At the r2SCAN meta-GGA level, trisodium hexachlororhodate (space group #163) shows an in-plane (ab) hole effective mass of 7.4 m0 and a hole effective mass along the c axis of 7.0 m0.